Crystal	Symmetry	System	Theory	Remark	Result
SiH₃CH₂CHCH₂ on Si-terminated RhSi(011) in the MnP structure, indexed with b < a < c	-	-	r²SCAN+rVV10//rev-vdW-DF2	the same calculation in rev-vdW-DF2 missed its lab check	E_ads (negative if bound) -1.18 eV; formation energy relative to CH₄(g), SiH₄(g) and H₂(g) 2.22 eV
amorphous Al2O3 with 7.2 F per nm²	-	surface Al atom (bonded to F and 4 O, and to F of the adsorbate; 1.8 Å below the adsorbate-free surface's top heavy atom) beside intact adsorbed MoF6, coverage 0.90 per nm²	r²SCAN ΔSCF on r²SCAN+rVV10 geometries	its lab check passed, but had no case like this; one small patch, and a learned potential made the glass; the surface is metastable, as it has a lower form; its calibration, in a metal, may not carry over; at best metastable, as a reacted form is lower	Al 2p3/2 core-level binding energy (CLBE, from the surface's pre-adsorption vacuum level, aligned to one measured peak) 82.03 eV
amorphous In-Ga-Zn oxide (In:Ga:Zn = 5:1:3)	-	O atom (bonded to 3 In and 1 Zn; 3.74 Å from the defect) at an O vacancy (charge 0; the missing O was bonded to 4 In; nearest metals In at 1.8 Å, In at 2.2 Å, In at 2.3 Å, In at 2.5 Å and In at 3.7 Å)	r2SCAN	not checked against measurements; a learned potential made the glass; with the core hole its sign may differ	initial-state O 1s core-level binding energy shift relative to the O average in the defect-free film -0.14 eV; initial-state O 1s core-level binding energy shift relative to the same atom in the defect-free structure -0.07 eV
bare monoclinic ZrO2(-111)	-	ordered monolayer of the carboxylic acid C7H6O2 (R-COOH → RCOO* + H*, R = phenyl, H* on a surface anion), 4.51 molecules per nm², 2 per cell	optB88-vdW on rev-vdW-DF2 geometries	not checked against measurements	reaction energy per molecule relative to the uncoated surface and gas-phase molecules (negative = favorable) -2.48 eV
a-In–Ga–Zn–O with cation ratio In:Ga:Zn = 2:1:1	-	Ga atom (neighbours O at 1.82, 1.83, 1.88 and 2.10 Å; H at 1.74 Å; nearest metal Ga at 2.98 Å; 1.74 Å from the defect) at an O vacancy holding two H (charge +1; as two H on metals; the missing O was bonded to 1 In, 1 Ga and 2 Zn; nearest metals In at 1.8 Å, Zn at 2.2 Å, Zn at 2.2 Å, Ga at 2.3 Å and Zn at 3.5 Å)	LAK on r²SCAN geometries	a learned potential made the glass; the structure isn't a minimum in HSE06; this form is never the stable one in HSE06	l = 0 component of the spin population in the atom's PAW augmentation sphere -0.002 electrons; p-orbital spin population in the atom's PAW sphere 0.008 electrons; d component of the site-projected spin magnetisation (PAW sphere) 0.014 electrons
alpha-quartz germanium dioxide	-	Siᵢ, under the most favourable growth conditions for the dopant, Δμ_Si = -3.78 eV relative to the elemental phase	r²SCAN with HSE06 band edges	a lower state may be missing; the guest may have taken a host atom's site; not checked against measurements	formation energy in the +2 charge state with the Fermi level at the valence band maximum -3.36 eV; formation energy ΔE_f with the Fermi level at the center of the bandgap 2.12 eV
H-transfer step from adsorbed HCO to the Ir(211) surface, HCO* → CO* + H*	-	-	rev-vdW-DF2	this method missed its lab check; the saddle is mainly another motion than the bond's breaking	forward activation barrier from the adsorbed reactant 0.52 eV
amorphous In-Ga-Zn oxide (In:Ga:Zn = 4:1:1)	-	O atom (bonded to 1 In and 3 Zn at 1.96 to 2.35 Å), defect-free, quenched sample 3	HSE06 on r²SCAN geometries	such values missed their lab check; a learned potential made the glass	electric quadrupole coupling constant C_Q of the O-17 nucleus 1.81 MHz
neutral Ni atom interacting with a neutral Nb atom in vacuum	-	lowest-energy state found, with respect to the isolated atoms	scalar-relativistic r²SCAN	not checked against measurements	interaction energy at a separation of 2 Å -2.259 eV
O-transfer step from adsorbed CH₂CHCHCH₂O to the Rh(211) surface, CH₂CHCHCH₂O* → CH₂CHCHCH₂* + O*	-	-	rev-vdW-DF2	this method missed its lab check	forward activation barrier from the adsorbed reactant 0.78 eV
gas-phase dissociation MoCl3(NMe2)⁺ → MoCl3⁺ + NMe2	-	-	ωB97M-V//ωB97X-D3(BJ)	not checked against measurements	reaction energy for dissociation at 0 K 4.23 eV
the aqueous cleavage of the Si-N bond of Si(OH)2-NH in the ring Si(OH)2NH(SiH2NH)2 (a cluster model of silicon nitride) by water (helped by H3PO4)	-	3 further explicit waters, etchant at 1 mol/L, a second alternative to the lowest path found, associative path	LC-ωPBE-D3(BJ)/SMD//B3LYP-D4	this method missed its lab check; ωB97M-V's Si-N barriers are far below those from measured etch rates	effective activation Gibbs energy at 25 °C (maximum rise above the lowest preceding minimum, reactants included) 47.8 kJ mol⁻¹
Ta(NMe2)5 adsorbed on a free monolayer of MoS2	-	coverage 0.72 per nm², intact	RPBE-D3//r²SCAN+rVV10	not checked against measurements	adsorption energy E_ads (negative = exothermic) -0.89 eV
the gas-phase ligand exchange Ru(C2H5)Cp(CO)2 + AlCl3 → Ru(C2H5)Cl(CO)2 + AlCpCl2	-	-	ωB97X-D3(BJ)	-	Ru–C interatomic distance for the bond that reacts in the first reactant 2.25 Å; Mayer bond order of the reacting Ru-C bond in the first reactant 1.82; Hirshfeld partial charge on the Ru atom of the first reactant 0.33 e; r(Al-Cl) for the reacting bond of reactant 2 2.07 Å; second-reactant Mayer bond order for the Al–Cl bond that undergoes reaction 1.27; Hirshfeld charge of the aluminum atom in the second reactant 0.54 e
Ge	Fd-3m	recoiling Ge atom, bonded to 4 Ge, 144-atom cell at 0 K, kicked about 3° off [-1-1-1], 69° from pointing at a bonded neighbour, on a line that passes 2.1 Å from the Ge atom 4.2 Å ahead, one trajectory after a recoil of 9.95 eV	r²SCAN molecular dynamics	-	PKA displacement magnitude Δr(t = 5.19 fs) 0.27 Å; PKA displacement magnitude Δr(t = 9.67 fs) 0.49 Å; PKA displacement magnitude Δr(t = 11.96 fs) 0.60 Å; PKA displacement magnitude Δr(t = 19.09 fs) 0.93 Å; PKA displacement magnitude Δr(t = 26.62 fs) 1.27 Å; PKA displacement magnitude Δr(t = 40.15 fs) 1.83 Å
gas-phase dissociation TaMeCl2 → TaMeCl + Cl	-	-	CCSD(T)//ωB97X-D3(BJ)	not checked against measurements; a ground state's spin is unsure	bond dissociation energy (BDE) at 0 K 5.09 eV